Crystal	System	Functional	Remark	HOMO level of the slab before the etch step (E_vac = 0) [eV]	Energy of the lowest unoccupied state of the initial slab, referenced to vacuum [eV]	Change in outward dipole moment per cell from the initial surface to the transition state [e Å]
a-SiO2 (1.4 free OH nm⁻²)	etch step (*O)Si(OH)3 + H2O(g) → *OH + Si(OH)4(g) (H2O breaking the last Si-O back bond; once the site has reacted with 2 H2O), surface Si with pre-reaction bonds to O of 1.62, 1.63, 1.63 and 1.64 Å, of which the 1.64 Å one breaks, lateral cell area 1.45 nm²	r2SCAN+rVV10	one patch of a glass that a learned potential made; one site of one small amorphous model; the surface is metastable, as it has a lower form	-8.07	-2.15	0.04